When wz-Al0.75Sc0.25N with Hf and compensating vacancies on 6.25% and 2.08% of the cation lattice sites, respectively (uniform switching path through layered-hexagonal, (0001) film, ε_biax = +1%, one quasirandom Al32Sc12Hf3N48 cell) is calculated with LDA (remark: not checked against measurements), the transition-state energy for polarization switching, relative to the initial polar state is 102.6 meV per formula unit, the energy of the polarization-reversed state with respect to the starting state, for a fixed dopant arrangement is 8.7 meV per formula unit and the switched charge density along c divided by two (P_s) is 91.0 μC cm⁻². We ran HSE06 on r²SCAN+rVV10 geometries on (B, La)-codoped w-AlN with B on 8.33% and La on 8.33% of cation sites (zero external stress, single Al40B4La4N48 SQS cell, concerted ferroelectric switching via layered hexagonal geometry) (remark: not checked against measurements) and found that its transition-state energy for polarization switching, relative to the initial polar state is 294.7 meV per formula unit. We ran LDA on polar orthorhombic (Pca21) HfO2 with Mg on 3.12% of the cation sites, compensating vacancies on 1.56% of the O sites and uncompensated vacancies on 1.56% of the O sites (stress-free, one quasi-random Hf31MgO62 cell, lowest unconstrained path found for polarization reversal in 32 formula units) (remark: not checked against measurements; may be too high; a path that begins at a vacancy wasn't tried) and found that its transition-state energy for polarization switching, relative to the initial polar state is 53.6 meV per formula unit. We ran HSE06 on r²SCAN+rVV10 geometries on (Li, Si)-codoped w-GaN with Li on 4.17% and Si on 8.33% of cation sites (fully relaxed, one Ga42Si4Li2N48 SQS, lowest unconstrained polarization switching pathway found for 48 f.u.) (remark: not checked against measurements) and found that its transition-state energy for polarization switching, relative to the initial polar state is 102.3 meV per formula unit. When polar orthorhombic (Pca21) HfO2 with Sc on 12.5% of the cation sites and compensating vacancies on 3.12% of the O sites ((111) thin film, in-plane biaxial strain -2%, one Hf28Sc4O62 quasirandom supercell, homogeneous ferroelectric switching along the Pbcm path in which O²⁻ penetrates the cation planes) is calculated with PBEsol (remark: not checked against measurements; includes an atom's hop to another site), the transition-state energy for polarization switching, relative to the initial polar state is 160.3 meV per formula unit, the energy of the polarization-reversed state with respect to the starting state, for a fixed dopant arrangement is 6.6 meV per formula unit and the switched charge density along c divided by two (P_s) is 71.9 μC cm⁻². We ran r²SCAN on polar orthorhombic (Pca21) Hf0.25Zr0.75O2 with Y on 6.25% of the cation sites and compensating vacancies on 1.56% of the O sites (stress-free, one quasi-random Zr23Hf7Y2O63 cell, lowest unconstrained path found for polarization reversal in 32 formula units) (remark: not checked against measurements) and found that its transition-state energy for polarization switching, relative to the initial polar state is 31.8 meV per formula unit. When (Sr, Zr)-codoped w-AlN with Sr on 25% and Zr on 25% of cation sites (fully relaxed, one Al24Sr12Zr12N48 SQS, lowest unconstrained polarization switching pathway found for 48 f.u.) is calculated with HSE06 on r²SCAN+rVV10 geometries (remark: not checked against measurements; the path passes a structure below both polar states), the transition-state energy for polarization switching, relative to the initial polar state is 11.6 meV per formula unit. When polar orthorhombic (Pca21) HfO2 with Sc on 6.25% of the cation sites and compensating vacancies on 1.56% of the O sites ((001) film at +1% biaxial strain, one quasi-random Hf30Sc2O63 cell, uniform polarization reversal with oxygen crossing the cation planes, through Pbcm) is calculated with r²SCAN+rVV10 (remark: not checked against measurements), the transition-state energy for polarization switching, relative to the initial polar state is 168.3 meV per formula unit, the energy of the polarization-reversed state with respect to the starting state, for a fixed dopant arrangement is 1.9 meV per formula unit and the switched charge density along c divided by two (P_s) is 68.4 μC cm⁻². When polar orthorhombic (Pca21) Hf0.5Zr0.5O2 with La on 6.25% of the cation sites and W on 3.12% of the cation sites (stress-free, one quasi-random Zr15Hf14La2WO64 cell, uniform polarization reversal with the polar and spacer layers swapping roles) is calculated with r²SCAN (remark: not checked against measurements), the transition-state energy for polarization switching, relative to the initial polar state is 34.4 meV per formula unit, the energy of the polarization-reversed state with respect to the starting state, for a fixed dopant arrangement is 3.2 meV per formula unit and the switched charge density along c divided by two (P_s) is 49.0 μC cm⁻². When ZrO2:(Y,Nb) in the polar Pca2₁ phase, on 6.25% and 6.25% of cation sites respectively ((001) film under +2% biaxial strain, one quasirandom Zr28Y2Nb2O64 supercell, lowest of the unconstrained polarization-reversal paths found, 32 f.u. reversed) is calculated with r²SCAN (remark: not checked against measurements; the path passes a structure below both polar states; its saddle is one of uniform reversal), the transition-state energy for polarization switching, relative to the initial polar state is 3.6 meV per formula unit. When polar orthorhombic (Pca21) HfO2 with Be on 3.12% of the cation sites and compensating vacancies on 1.56% of the O sites ((111) film at 0% biaxial strain, one quasi-random Hf31BeO63 cell, lowest unconstrained path found for polarization reversal in 32 formula units) is calculated with r²SCAN+rVV10 (remark: not checked against measurements), the transition-state energy for polarization switching, relative to the initial polar state is 48.2 meV per formula unit. When (Be, Ti)-codoped w-AlN with Be on 4.17% and Ti on 4.17% of cation sites (zero external stress, single Al44Be2Ti2N48 SQS cell, concerted ferroelectric switching via layered hexagonal geometry) is calculated with PBEsol (remark: not checked against measurements), the transition-state energy for polarization switching, relative to the initial polar state is 164.2 meV per formula unit, the energy of the polarization-reversed state with respect to the starting state, for a fixed dopant arrangement is -0.2 meV per formula unit and the switched charge density along c divided by two (P_s) is 133.0 μC cm⁻². When (Sr, Si)-codoped w-AlN with Sr on 8.33% and Si on 8.33% of cation sites (fully relaxed, one Al40Sr4Si4N48 SQS, lowest unconstrained polarization switching pathway found for 48 f.u.) is calculated with PBEsol (remark: not checked against measurements), the transition-state energy for polarization switching, relative to the initial polar state is 75.1 meV per formula unit. When polar orthorhombic (Pca21) Hf0.5Zr0.5O2 with Zn on 3.12% of the cation sites and compensating vacancies on 1.56% of the O sites ((001) thin film, in-plane biaxial strain 0%, one Zr16Hf15ZnO63 quasirandom supercell, homogeneous ferroelectric switching along the Pbcm path in which O²⁻ penetrates the cation planes) is calculated with PBEsol (remark: not checked against measurements), the transition-state energy for polarization switching, relative to the initial polar state is 145.7 meV per formula unit, the energy of the polarization-reversed state with respect to the starting state, for a fixed dopant arrangement is 0.6 meV per formula unit and the switched charge density along c divided by two (P_s) is 66.3 μC cm⁻². When wurtzite AlN with Ca on 16.7% of the cation sites and Si on 16.7% of the cation sites ((0001) film at -2% biaxial strain, one quasi-random Al32Ca8Si8N48 cell, lowest unconstrained path found for polarization reversal in 48 formula units) is calculated with LDA (remark: not checked against measurements), the transition-state energy for polarization switching, relative to the initial polar state is 69.6 meV per formula unit. We ran HSE06 on r²SCAN+rVV10 geometries on (Ca, Zr)-codoped w-AlN with Ca on 8.33% and Zr on 8.33% of cation sites ((0001) film under 0% biaxial strain, one quasirandom Al40Ca4Zr4N48 supercell, lowest of the unconstrained polarization-reversal paths found, 48 f.u. reversed) (remark: not checked against measurements) and found that its transition-state energy for polarization switching, relative to the initial polar state is 74.5 meV per formula unit. When (Li, Ta)-codoped w-GaN with Li on 16.7% and Ta on 16.7% of cation sites (zero external stress, single Ga32Li8Ta8N48 SQS cell, concerted ferroelectric switching via layered hexagonal geometry) is calculated with r²SCAN+rVV10 (remark: not checked against measurements), the transition-state energy for polarization switching, relative to the initial polar state is 173.0 meV per formula unit, the energy of the polarization-reversed state with respect to the starting state, for a fixed dopant arrangement is -6.7 meV per formula unit and the switched charge density along c divided by two (P_s) is 116.3 μC cm⁻². We ran r²SCAN+rVV10 on polar orthorhombic (Pca21) Hf0.25Zr0.75O2 with Sc on 6.25% of the cation sites and compensating vacancies on 1.56% of the O sites (stress-free, one quasi-random Zr23Hf7Sc2O63 cell, lowest unconstrained path found for polarization reversal in 32 formula units) (remark: not checked against measurements; its saddle is one of uniform reversal) and found that its transition-state energy for polarization switching, relative to the initial polar state is 32.6 meV per formula unit. When polar orthorhombic (Pca21) Hf0.5Zr0.5O2 with Gd on 12.5% of the cation sites and compensating vacancies on 3.12% of the O sites ((001) thin film, in-plane biaxial strain 0%, one Hf14Zr14Gd4O62 quasirandom supercell, homogeneous ferroelectric switching along the Pbcm path in which O²⁻ penetrates the cation planes) is calculated with HSE06 on r²SCAN+rVV10 geometries (remark: not checked against measurements), the transition-state energy for polarization switching, relative to the initial polar state is 190.2 meV per formula unit. When HfO2:(Mg,Mo) in the polar Pca2₁ phase, on 6.25% and 6.25% of cation sites respectively (zero stress, single Hf28Mg2Mo2O64 SQS cell, homogeneous polarization switching with polar and spacer layers interchanged) is calculated with HSE06 on r²SCAN+rVV10 geometries (remark: not checked against measurements; may be too low, as this method's own top may lie elsewhere; another path to the same state is lower), the transition-state energy for polarization switching, relative to the initial polar state is 25.3 meV per formula unit. We ran r²SCAN+rVV10 on wurtzite AlN with Ca on 16.7% of the cation sites and Ti on 16.7% of the cation sites ((0001) film at +3% biaxial strain, one quasi-random Al32Ca8Ti8N48 cell, lowest unconstrained path found for polarization reversal in 48 formula units) (remark: not checked against measurements) and found that its transition-state energy for polarization switching, relative to the initial polar state is 38.4 meV per formula unit. We ran HSE06 on r²SCAN+rVV10 geometries on polar orthorhombic (Pca21) ZrO2 with Zn on 3.12% of the cation sites and compensating vacancies on 1.56% of the O sites ((001) thin film, in-plane biaxial strain 0%, one Zr31ZnO63 quasirandom supercell, homogeneous ferroelectric switching along the Pbcm path in which O²⁻ penetrates the cation planes) (remark: not checked against measurements) and found that its transition-state energy for polarization switching, relative to the initial polar state is 156.6 meV per formula unit. We ran LDA on polar orthorhombic (Pca21) ZrO2 with La on 6.25% of the cation sites and compensating vacancies on 1.56% of the O sites (film orientation (111), biaxial strain +2%, one Zr30La2O63 SQS, switching path: uniform, via tetragonal) (remark: not checked against measurements; the tetragonal structure is distorted) and found that its transition-state energy for polarization switching, relative to the initial polar state is 30.6 meV per formula unit, its energy of the polarization-reversed state with respect to the starting state, for a fixed dopant arrangement is 29.2 meV per formula unit and its switched charge density along c divided by two (P_s) is 42.7 μC cm⁻². When polar orthorhombic (Pca21) HfO2 with Nd on 6.25% of the cation sites and compensating vacancies on 1.56% of the O sites ((111) film at -2% biaxial strain, one quasi-random Hf30Nd2O63 cell, uniform polarization reversal with oxygen crossing the cation planes, through Pbcm) is calculated with LDA (remark: not checked against measurements), the transition-state energy for polarization switching, relative to the initial polar state is 140.0 meV per formula unit, the energy of the polarization-reversed state with respect to the starting state, for a fixed dopant arrangement is 9.3 meV per formula unit and the switched charge density along c divided by two (P_s) is 65.6 μC cm⁻². When polar orthorhombic (Pca21) Hf0.5Zr0.5O2 with Tm on 6.25% of the cation sites and compensating vacancies on 1.56% of the O sites (σ = 0, Hf15Zr15Tm2O63 SQS (one configuration), homogeneous P reversal through P4_2/nmc) is calculated with HSE06 on r²SCAN+rVV10 geometries (remark: not checked against measurements), the transition-state energy for polarization switching, relative to the initial polar state is 44.1 meV per formula unit. We ran PBEsol on polar orthorhombic (Pca21) ZrO2 with Ca on 6.25% of the cation sites and compensating vacancies on 3.12% of the O sites ((001) film at +2% biaxial strain, one quasi-random Zr30Ca2O62 cell, lowest unconstrained path found for polarization reversal in 32 formula units) (remark: not checked against measurements; the polar phase is strongly distorted; its saddle is one of uniform reversal) and found that its transition-state energy for polarization switching, relative to the initial polar state is 20.5 meV per formula unit. We ran r²SCAN on polar orthorhombic (Pca21) HfO2 with Sr on 3.12% of the cation sites and compensating vacancies on 1.56% of the O sites ((001) film at +2% biaxial strain, one quasi-random Hf31SrO63 cell, uniform polarization reversal through the tetragonal structure) (remark: not checked against measurements; the tetragonal structure is no minimum here, so the path may pass by others) and found that its transition-state energy for polarization switching, relative to the initial polar state is 52.7 meV per formula unit, its energy of the polarization-reversed state with respect to the starting state, for a fixed dopant arrangement is 21.2 meV per formula unit and its switched charge density along c divided by two (P_s) is 39.2 μC cm⁻². When wurtzite Al0.67Sc0.33N co-doped with Hf on 4.17% of cation sites and C on 4.17% of anion sites (zero external stress, single Al30Sc16Hf2C2N46 SQS cell, concerted ferroelectric switching via layered hexagonal geometry) is calculated with r²SCAN+rVV10 (remark: not checked against measurements), the transition-state energy for polarization switching, relative to the initial polar state is 75.5 meV per formula unit, the energy of the polarization-reversed state with respect to the starting state, for a fixed dopant arrangement is 7.5 meV per formula unit and the switched charge density along c divided by two (P_s) is 101.6 μC cm⁻². We ran r²SCAN on w-Al0.75Sc0.25N with 6.25% O on the anion sublattice and 2.08% compensating vacancies on the cation sublattice (uniform switching path through layered-hexagonal, (0001) film, ε_biax = -3%, one quasirandom Al35Sc12N45O3 cell) (remark: not checked against measurements) and found that its transition-state energy for polarization switching, relative to the initial polar state is 512.3 meV per formula unit and its energy of the polarization-reversed state with respect to the starting state, for a fixed dopant arrangement is 11.0 meV per formula unit. We ran HSE06 on r²SCAN+rVV10 geometries on (Ca, Hf)-codoped w-AlN with Ca on 16.7% and Hf on 16.7% of cation sites ((0001) film under 0% biaxial strain, one quasirandom Al32Ca8Hf8N48 supercell, lowest of the unconstrained polarization-reversal paths found, 48 f.u. reversed) (remark: not checked against measurements) and found that its transition-state energy for polarization switching, relative to the initial polar state is 34.7 meV per formula unit. We ran r²SCAN on polar o-Hf0.5Zr0.5O2 with 12.5% of the cations replaced by Ti ((111) film under +2% biaxial strain, one quasirandom Hf14Zr14Ti4O64 supercell, lowest of the unconstrained polarization-reversal paths found, 32 f.u. reversed) (remark: not checked against measurements) and found that its transition-state energy for polarization switching, relative to the initial polar state is 21.9 meV per formula unit. We ran r²SCAN+rVV10 on o-ZrO2 (Pca2_1) anion-codoped with N (3.12% of the anion sites) and F (3.12% of the anion sites) (stress-free Zr32O60N2F2 supercell, uniform ferroelectric switching through the tetragonal phase) (remark: not checked against measurements) and found that its transition-state energy for polarization switching, relative to the initial polar state is 45.5 meV per formula unit, its energy of the polarization-reversed state with respect to the starting state, for a fixed dopant arrangement is 4.7 meV per formula unit and its switched charge density along c divided by two (P_s) is 50.4 μC cm⁻².